compound & space group & system & method & remark & result \\
\hline
ZrV2B2 & I4/mmm & (100) surface, 6.8 Å film & mBEEF & doubtful: it includes the strain energy of another functional's geometry & surface formation energy 3.0 J/m² \\
zircon-type HoPO4 & - & (110) surface, thickness t = 7.3 Å & DFT-PBEsol & - & mean nearest-neighbour (NN) spacing 1.670 Å; slab thickness between the outermost nuclei 6.666 Å; shortest interatomic contact 1.538 Å \\
FeBiO4 & I41md & (110) surface, thickness t = 7.3 Å & PBEsol+DMFT & - & largest long-lived d-shell local moment in the paramagnetic state 3.651 Bohr magnetons; maximum short-time (τ = 0) d-shell moment 3.794 Bohr magnetons \\
L12 MnPt3 & Pm-3m & Pt-site Sb (Sb(Pt)), substituted fraction x = 1/24 & DFT-HSE06 & doubtful & cell spin magnetic moment 40.11 Bohr magnetons \\
TlInCl6 & C2 & - & rev-vdW-DF2 & - & V/N 27 A^3/atom \\
Ti2RhNiSb2 & R3m & (11-20) surface, thickness t = 6.3 Å & DFT (LDA) & doubtful: it includes the strain energy of another functional's geometry & surface formation energy 1.7 J/m² \\
CaPdAs & Amm2 & - & PBEsol+DMFT & - & theoretical energy gap 0.0 eV \\
Hf2MnIr & P4/mmm & (110) surface, thickness t = 4.5 Å & DFT-r2SCAN & - & total magnetic moment per atom 0.6 Bohr magnetons per atom \\
Mn3Cr5Co & Imm2 & - & DFT-PBEsol & doubtful: the cell and its end members may not have kept one structure & formation energy referenced to the I4/mmm phases of Mn8Co and Cr8Co 11.19 meV atom⁻¹ \\
CaZnO2 & P3121 & - & DFT-HSE06 & - & theoretical Eg^dir 4.019 eV \\
TaMo2C & P63/mmc & - & DFT-r2SCAN & - & formation energy 0.0 eV atom⁻¹ \\
Ti2GaGe3 & Amm2 & (010) surface, thickness t = 10.9 Å & r²SCAN+SOC & - & E_vac − EF 4.6 eV \\
delafossite ScCuO2 & R-3m & Sc-site Ag (Ag(Sc)), 25% Ag-doped & DFT-r2SCAN & - & cell parameter a 3.241 Å; unit cell dimension c 17.25 Å; average distance from the dopant site to its 6 nearest neighbors 2.273 Å; ΔV_atom/V_atom 1.957 % \\
CaCuPtGe2 & I-4m2 & (100) surface, thickness t = 4.2 Å & PET-OMAD-S (machine-learned potential) & - & surface formation energy 0.9 J/m² \\
Au4In3Sb & I4/mmm & neutral Au antisite on the Sb site (Au(Sb)), 32-atom simulation cell, with respect to the elemental phases & PET-MAD-S 1.6 (machine-learned potential) & - & E_f 0.4 eV \\
CaAuGa & - & (100)-oriented film, roughly 8 angstroms thick, using the ordered phase's crystallographic axes, outermost calcium atoms replaced by yttrium & rev-vdW-DF2 & - & mean density of states in a window of roughly ±0.2 eV centred on EF 0.623 states/eV per atom \\